DFT results

Task: estimate the PBEsol result for a neutral Pd_Sn center in Pd4Sn (Fdd2, #43) (30-atom cell).
Answer: density of states N(E) averaged over approximately E_F ± 0.4 eV 0.830 states/eV per atom

Task: estimate the PBEsol result for a neutral C vacancy (site 1 of 2) in TiTaC (R3m) (24-atom cell).
Answer: density of states N(E) averaged over approximately E_F ± 0.4 eV 0.657 states/eV per atom

Task: estimate the HSE06 result for Zr2RhNiCu2In2 (P-4m2, #115).
Answer: density of states N(E) averaged over approximately E_F ± 0.4 eV 0.449 states/eV per atom

Task: estimate the PBEsol result for alpha-Sr2VO4 (I4/mmm).
Answer: density of states N(E) averaged over approximately E_F ± 0.4 eV 0.295 states/eV per atom, spin polarization P close to the Fermi level 70.38 % and maximum atom-resolved spin moment 0.643 Bohr magnetons

Q: What does HSE06 give for a neutral H_i center in La2Ni3AuAs4 (P-4m2, #115) (30-atom cell)?
A: The density of states N(E) averaged over approximately E_F ± 0.4 eV is 0.307 states/eV per atom.

Task: estimate the PBEsol result for a W_Nb center in Hf4NbC5 (I4/m, #87) (1 in 4).
Answer: density of states N(E) averaged over approximately E_F ± 0.4 eV 0.236 states/eV per atom

Task: estimate the optB88-vdW result for SrMgAl3 (I-4m2).
Answer: density of states N(E) averaged over approximately E_F ± 0.4 eV 0.282 states/eV per atom

Q: What does rVV10 give for a neutral Vac_W center (site 3 of 3) in W3VS5Se3 (Pm, #6) (24-atom cell)?
A: The density of states N(E) averaged over approximately E_F ± 0.4 eV is 0.444 states/eV per atom.